Simulation summary

When gaseous Si(NMe2)(OMe) (name: (dimethylamido)(methoxo)silicon) is calculated with binary-encounter-Bethe (BEB) theory on G0W0 levels//ωB97X-D3(BJ) (remark: this method missed its lab check), the peak total electron-impact ionization cross section is 16.7 Å².

We ran binary-encounter-Bethe (BEB) theory on Hartree-Fock orbitals with an ωB97M-V threshold on gaseous BBr3(PMe3) (name: tribromo(trimethylphosphine)boron) (remark: this method missed its lab check) and found that its peak total electron-impact ionization cross section is 25.4 Å².